Computed values

Formula, Symmetry, Theory, Heat of formation [eV atom⁻¹]
NaGaSe₂, #33, PBE, -0.85